Computed values

Calculations on Si-substituted perovskite SrZrO3 (1 Si on Zr sites per 8 formula units) (R-3, relaxed at zero stress, pseudocubic axes a ≤ b ≤ c, monodomain, mechanically clamped response at 0 K) with r2SCAN+rVV10 with PBEsol's Born charges and ε∞ (remark: not checked against measurements) yield a differential permittivity along c averaged over fields from −1 to +1 MV/cm of 44.3, an induced polarization along c at 1 MV/cm of 3.84 μC/cm² and a volumetric capacitive energy density at 1 MV cm⁻¹ along c of 1.90 J/cm³.

With r2SCAN+rVV10 with PBEsol's Born charges and ε∞, we obtain for W-substituted BaTiO3 perovskite (1 W replacing Ti, 1 Ba vacancy, 8-f.u. cell) (lowest-energy arrangement found, stress-free, space group R3m, pseudocubic axes with a ≤ b ≤ c, single domain at 0 K, clamped strain) (remark: this method missed its lab check; seems to include a switch that may be irreversible; the cell is polar, so this may be a frozen ferroelectric's response) a differential permittivity along c averaged over fields from −1 to +1 MV/cm of 133, a polarization change ΔP from 0 to 1 MV/cm along the stiffer of the ±c directions of 5.42 μC/cm², a stored energy per unit volume at 1 MV/cm applied along c in the stiffer sense of 2.32 J/cm³, a change in c-axis polarization on applying 1 MV/cm along c with the softer polarity of 17.97 μC/cm² and an electrostatic energy density stored under a field of 1 MV/cm applied in the softer sense of the c axis of 7.48 J/cm³.

Calculations on anatase TiO2 with 1 Bi for Ti and 1 interstitial H in 16 formula units (lowest arrangement found, stress-free, space group Pm, the ideal anatase cell's axes a ≤ b, single domain at 0 K and fixed strain) with r2SCAN+rVV10 with PBEsol's Born charges and ε∞ (remark: this method missed its lab check) yield a b-axis large-signal dielectric constant κ for a ±1 MV/cm field swing of 54.4, a b-axis polarisation at 1 MV/cm relative to zero field of 4.73 μC/cm² and an energy stored per unit volume in a 1 MV/cm field parallel to b of 2.34 J/cm³.

With DFT (LDA), we obtain for rutile TiO2 with 1 Ti replaced by Sr and 2 by Ta in a supercell of 16 formula units (lowest-energy arrangement identified, unstressed, P1, a ≤ b in the ideal rutile setting, single-domain constant-strain response at 0 K) (remark: the same calculation in r2SCAN+rVV10 missed its lab check; the rutile cell can't hold a distortion that may lower it; the cell is polar, so this may be a frozen ferroelectric's response; undoped rutile TiO2 comes out much too soft) a differential permittivity along c averaged over fields from −1 to +1 MV/cm of 260, a polarization change ΔP from 0 to 1 MV/cm along the stiffer of the ±c directions of 16.38 μC/cm², a stored energy per unit volume at 1 MV/cm applied along c in the stiffer sense of 7.49 J/cm³, a change in c-axis polarization on applying 1 MV/cm along c with the softer polarity of 29.42 μC/cm² and an electrostatic energy density stored under a field of 1 MV/cm applied in the softer sense of the c axis of 16.94 J/cm³.

Calculations on anatase TiO2 with 1 Er for Ti and 1 interstitial H in 16 formula units (lowest arrangement found, stress-free, space group Pm, the ideal anatase cell's axes a ≤ b, single domain at 0 K and fixed strain) with DFT (LDA) (remark: the same calculation in r2SCAN+rVV10 missed its lab check) yield a dielectric constant along a between fields of ±1 MV/cm of 50.7, an a-axis polarisation induced by a field of 1 MV/cm of 4.40 μC/cm² and a dielectric energy density under a field of 1 MV/cm applied along a of 2.14 J/cm³.

Calculations on perovskite KNbO3 ((111) film at -2% biaxial strain, space group R3m, pseudocubic axes a ≤ b ≤ c, single domain at 0 K and fixed strain) with r2SCAN+rVV10 with PBEsol's Born charges and ε∞ (remark: this method missed its lab check; the cell is polar, so this may be a frozen ferroelectric's response) yield a secant permittivity along the film normal between ±1 MV/cm of 39.4, a field-induced polarization perpendicular to the film at 1 MV/cm, for the stiffer field polarity of 3.11 μC/cm² and an out-of-plane energy storage density at 1 MV/cm (stiffer polarity) of 1.55 J/cm³.